First-principles data

1. a-SiO2 with 4.1 OH/nm², reaction O-H* + O-SbCl2* → (O)2SbCl* + HCl (later ligand exchange; following O-H* + SbCl3 → O-SbCl2* + HCl; the grafted Sb is bonded to one O of the surface), surface supercell of 1.45 nm²: r²SCAN+rVV10 (remark: this method missed its lab check on barriers; one patch of a glass that a learned potential made) activation energy 0.82 eV, reverse activation energy from the adsorbed products 0.45 eV